First-principles data

* Y₄Ag₃AuTe₂ (Imm2): MACE-MPA-0 (machine-learned potential) volume per atom 27 Å3/atom